First-principles data

1. YGaN2 in P3m1: LDA formation energy -1.10 eV/atom
2. HfTaNb2N4 in P4mm: GGA-PBEsol formation energy -1.32 eV/atom
3. AgCuAl2 in P2/m: PET-OMAD-S (machine-learned potential) formation energy -0.09 eV/atom
4. K2CdCl4 in I4/mmm: PET-OMat-S (machine-learned potential) formation energy -1.74 eV/atom
5. ordered MoAs0.5P0.5 in P-6m2: GGA-PBE formation energy -0.46 eV/atom
6. TiWVC in P63mc: LDA formation energy -0.16 eV/atom
7. Nb2IrCu in Pmm2: r²SCAN formation energy -0.25 eV/atom
8. TaAl in P4/mmm: GGA-PBEsol formation energy -0.22 eV/atom [experiment: TaAl (phase not stated): formation enthalpy = -19.2 kcal/mol (298 K)]
9. TiV2B6 in R-3m: GGA-PBEsol formation energy -0.90 eV/atom
10. WTaN2 in P3m1: optB86b-vdW (remark: doubtful: it includes the strain energy of another functional's geometry) formation energy -0.51 eV/atom
11. BePbSnSe3 in P3m1: LDA (remark: doubtful: it includes the strain energy of another functional's geometry) formation energy -0.35 eV/atom
12. CsAu3Se2 in P-3m1: MS2 (remark: doubtful: it includes the strain energy of another functional's geometry) formation energy -0.37 eV/atom
13. SrCd2Sb2 in P-3m1: GGA-PBEsol formation energy -0.50 eV/atom
14. VTaB2 in P-6m2: GGA-PBEsol formation energy 0.05 eV/atom
15. VTaCO in P-6m2: GGA-PBEsol formation energy -0.87 eV/atom
16. InAl2NAs2 in I-4m2: GGA-PBEsol formation energy -0.35 eV/atom